Computed values

orthorhombic Mg5ZnGeO8 [#71]; DFT (PBEsol); static εr: 10.1
Ca5As4P4 [C2/m]; r2SCAN+D3(BJ); electron effective mass m*: 0.45 m_0